DFT results

Hf2Si in I4/mcm was studied in r²SCAN, where its mean atomic volume equals 18.5 Å³/atom.
Within r2SCAN+rVV10 with HSE06 band edges, ZnO(11-20) (P63mc) on an InPO4(011) (Cmcm) substrate is found to have a valence-band edge of ZnO above that of InPO4 of 1.65 eV and a conduction-band edge of ZnO above that of InPO4 of -0.361 eV.
Within r2SCAN+rVV10 with HSE06 band edges, YN(100) (Fm-3m) on an Al2O3(0001) (R-3c) substrate, fit 2 is found to have a valence-band edge of YN above that of Al2O3 of 3.86 eV and a conduction-band edge of YN above that of Al2O3 of -3.27 eV.
Rh(001)/CaMoO4(001) was studied in r2SCAN+rVV10 with HSE06 band edges, where its ΦBn equals 1.03 eV.